shandite Co3S2Sn2 by DFT-r2SCAN => ρλ figure of merit along the worst transport axis 67.9 ×10⁻¹⁶ Ω m², spin polarization of the current 100 %
Rb2K2ZnP2 in R-3m by r²SCAN+rVV10 shifted to the HSE06 gap => n(0) 2.20, high-frequency dielectric constant 4.82, optical constant n at 589 nm 2.55, optical birefringence (λ → ∞) 0.442, 589 nm birefringence 0.719, photon energy at which the direct absorption coefficient reaches 1 μm⁻¹ 2.40 eV
Hf2Pt5Ru in #55, recoil-free γ-ray resonance absorption by ruthenium-99 by DFT-r2SCAN => Ru isomer shift δ (vs. Ru metal) -0.33 mm/s, quadrupole coupling eQV_zz at the Ru site -0.22 mm/s, zz component of the Ru electric-field-gradient tensor in its principal axis system -2.82 ×10²¹ V/m², electric field gradient asymmetry η at the ruthenium nucleus 0.09
DyCu3Ga2 in P6/mmm by DFT-r2SCAN => modulus of elasticity in shear 56.2 GPa, elastic modulus 145 GPa, Poisson's ratio 0.29, density 8.76 g/cm^3, incompressibility K 113 GPa, universal anisotropy 0.20
As2Nb2V3 in #12 by DFT-r2SCAN => shortest V–As bond length 2.46 angstrom, shortest Nb–As bond length 2.68 angstrom
Al3N3Ti4Y2 in #15 by DFT-r2SCAN => average Bader volume of Y 14.8 Å^3, average Bader volume of Ti 10.5 Å^3, average Bader volume of Al 22.9 Å^3, average Bader volume of N 12.6 Å^3
Ba3Ca3Mo2N8 in #19 by DFT-r2SCAN => elastic modulus c44 30.7 GPa, elastic modulus c55 27.6 GPa, elastic modulus c66 19.0 GPa
Ba2Ca2P2S in I4/mmm by r²SCAN+rVV10 => compression modulus 44 GPa
CaLa3Rh2 in #12 by DFT-r2SCAN => lanthanum 5d occupation number per atom 2.1, occupied La 5d band center relative to the Fermi level -1.84 eV, lanthanum 4f occupation number per atom 0.2, occupied La 4f band center relative to the Fermi level -2.25 eV, rhodium 4d occupation number per atom 8.4, occupied Rh 4d band center relative to the Fermi level -2.64 eV
Mg3Fe2O7 in Cmc21 by DFT-HSE06 => theoretical electronic band gap 1.50 eV
CaMg3Rh in #11 by DFT-r2SCAN => average Bader volume of Ca 15.3 Å^3, average Bader volume of Mg 17.1 Å^3, average Bader volume of Rh 47.2 Å^3
C4H8N2O6U in #15 by r²SCAN+rVV10 => electron density-of-states effective mass 23 mₑ, effective DOS Nc (T = 300 K) 2.8e+21 per cm³, energy separation to the next conduction band 0.00 eV, effective mass of holes 11 mₑ, effective hole mass for density of states calculations 9.0 mₑ, 300 K effective density of valence-band states NV 6.8e+20 per cm³
Al2Cu2Ni in #15 by DFT-r2SCAN => Ni-3d N(EF) per eV per Ni atom 0.42, Cu-3d N(EF) per eV per Cu atom 0.096, Al-3p N(EF) per eV per Al atom 0.32
Co2InU2 in #127 by DFT-r2SCAN => elastic modulus c11 115 GPa, elastic modulus c12 62.5 GPa, elastic modulus c13 94.1 GPa, elastic modulus c33 108 GPa, elastic modulus c44 46.8 GPa, elastic modulus c66 49.1 GPa
Cu4La3Si4 in #71 by DFT-r2SCAN => unscreened Drude plasma energy 3.21 eV, lowest principal unscreened plasma frequency 2.35 eV, lowest plasmon energy 14.26 eV, solar absorptivity of the opaque material 49 %, VLT (10 nm film) 30 %, width of the hyperbolic region 0.00 eV
Mg3CrBr8 in C2/m by r²SCAN+U+rVV10 => avg. Bader charge (Mg) 1.71 e, avg. Bader charge (Cr) 1.29 e, avg. Bader charge (Br) -0.80 e
AuMg3Pd2 in #123 by DFT-r2SCAN => imaginary part of the interband dielectric function at 0.5 eV 57, imaginary part of the interband dielectric function at 0.75 eV 32, imaginary part of the interband dielectric function at 1 eV 19, imaginary part of the interband dielectric function at 1.25 eV 10, imaginary part of the interband dielectric function at 1.5 eV 6.4, imaginary part of the interband dielectric function at 2 eV 7.3
PdPt2Zn8 in #71 by DFT-r2SCAN => unscreened Drude plasma energy 6.18 eV, lowest principal unscreened plasma frequency 5.02 eV, lowest plasmon energy 13.61 eV, quasi-static Q_LSPR (−ε1/ε2) at 633 nm 1.0, solar absorptivity of the opaque material 29 %, VLT (10 nm film) 32 %
AcNp2Rb3S6 in #12 by r²SCAN+rVV10 => Np-projected spin moment magnitude from a calculation with spin-orbit coupling 3.53 Bohr magnetons, spin contribution to the total magnetic moment with SOC 7.74 μB per formula unit
MgZr2Pd2 in P4/mbm by DFT-r2SCAN => imaginary part of the interband dielectric function at 0.5 eV 80, imaginary part of the interband dielectric function at 0.75 eV 56, imaginary part of the interband dielectric function at 1 eV 41, imaginary part of the interband dielectric function at 1.25 eV 30, imaginary part of the interband dielectric function at 1.5 eV 20, imaginary part of the interband dielectric function at 2 eV 22
H6LiN3Sn in #14 by r²SCAN with spin–orbit coupling => spin-orbit-induced spin splitting in the valence band 0.00 meV, valence-band spin-splitting strength αv 0.00 eV Å, CB spin splitting 0.00 meV, CB spin-splitting coefficient α 0.00 eV Å
Cs2H2Pd in #58 by r²SCAN+rVV10 => mh* along b 2.1 mₑ, effective mass of holes in the a direction 6.5 mₑ, m*h,∥c 6.7 mₑ
Am2O2Se in #164 by DFT-r2SCAN => unscreened Drude plasma energy 1.35 eV, lowest principal unscreened plasma frequency 1.24 eV, lowest plasmon energy 13.85 eV, solar absorptivity of the opaque material 77 %, VLT (10 nm film) 92 %, width of the hyperbolic region 0.00 eV
Sr2Ni3P3 in Immm by DFT-r2SCAN => imaginary part of the interband dielectric function at 0.5 eV 41, imaginary part of the interband dielectric function at 0.75 eV 25, imaginary part of the interband dielectric function at 1 eV 18, imaginary part of the interband dielectric function at 1.25 eV 18, imaginary part of the interband dielectric function at 1.5 eV 16, imaginary part of the interband dielectric function at 2 eV 12